ωB97M-V/SMD//B3LYP-D4 gives the third transition state in the aqueous cleavage of the Ge-Si bond of Ge(SiH3)2(OH)-SiH3 (a cluster model of SiGe) by water (helped by NH3) (3 further explicit waters, etchant at 1 mol/L, associative path; at this point: H transfer) an intrinsic atomic orbital (IAO) charge on the Ge center of 0.81 e and a leaving-silicon IAO charge of -0.02 e.
ωB97M-V/SMD//B3LYP-D4 predicts that the second intermediate in the aqueous cleavage of the Ge-Ge bond of Ge(OH)2-Ge on an edge of a ten-atom cage cut from germanium and capped with H, as on a (100) face (a cluster model of germanium) by F⁻ (3 further explicit waters, etchant at 1 mol/L, associative path; at this point: with the bond broken and a new group on the center) has an intrinsic atomic orbital (IAO) charge on the Ge center of 1.38 e, a leaving-germanium IAO charge of -0.39 e and a WBI(Ge–F, new bond) of 0.60.
ωB97M-V/SMD//B3LYP-D4 gives the second intermediate in the aqueous cleavage of the Ge-Ge bond of Ge(GeH3)(OH)2-GeH3 (a cluster model of germanium) by OH⁻ (no further explicit waters, etchant at 1 mol/L, associative path; at this point: with the bond broken and a new group on the center) an intrinsic atomic orbital (IAO) charge on the Ge center of 1.35 e and a leaving-germanium IAO charge of -0.41 e.
ωB97M-V/SMD//B3LYP-D4 gives the intermediate in the aqueous cleavage of the Ge-Si bond of GeH2(OH)-SiH3 (a cluster model of SiGe) by water (helped by H3PO4) (3 further explicit waters, etchant at 1 mol/L, direct path with no adduct; at this point: with the bond broken and a new group on the center) an intrinsic atomic orbital (IAO) charge on the Ge center of 1.19 e and a leaving-silicon IAO charge of -0.17 e.